Within RPBE on r2SCAN geometries, slip by 1/2[1-10] on (110) in Pt in Fm-3m (remark: not checked against measurements) is found to have an unstable stacking fault energy γ_usf with relaxation only normal to the slip plane of 537 mJ/m².
aqueous [SnF2(OH)2(H2O)2] (octahedral, singlet) was studied in ωB97M-V/SMD//B3LYP-D4 with no outer waters, where its ε_HOMO equals -11.124 eV, its energy of the lowest unoccupied molecular orbital (which may be diffuse) equals 0.122 eV, its implicit solvation energy equals -186.8 kJ mol⁻¹ and its electric dipole moment (μ) equals 14.44 D.
Within GGA-PBEsol, rutile TiO2 with 2 Ti replaced by Si in a supercell of 8 formula units (single quasi-random configuration, monoclinic Cm, ideal rutile axes a ≤ b, monodomain at 0 K, cell clamped at its zero-stress dimensions) (remark: the same calculation in r2SCAN+rVV10 missed its lab check; the cell is polar, so this may be a frozen ferroelectric's response; undoped rutile TiO2 comes out much too soft) is found to have a ΔD/(ε0 ΔE) along b between E = ±1 MV/cm of 98.8, an induced dipole moment per unit volume along b at 1 MV/cm (dielectrically stiffer sense) of 8.33 μC/cm2, a charged energy density for a b-axis field of 1 MV/cm with the dielectrically stiffer polarity of 3.34 J/cm³, a field-induced polarization at 1 MV/cm along b in the softer sense of 8.99 μC/cm2 and a charged energy density for a b-axis field of 1 MV/cm with the dielectrically softer polarity of 3.73 J/cm³.
Within harmonic transition-state theory on optB88-vdW//rev-vdW-DF2, the loss of one H atom from adsorbed NH2 to the Al/Co-terminated CoAl(110) surface, leaving NH* and H* (remark: the same calculation in rev-vdW-DF2 missed its lab check on barriers) is found to have a log10 of the forward rate constant in s⁻¹ at 200 °C of 8.5, a log10 of the forward rate constant in s⁻¹ at 300 °C of 9.4, a log10 of the forward rate constant in s⁻¹ at 400 °C of 9.9 and a log10(k_rev/s⁻¹) at 300 °C, per site at unit coverages of 3.2.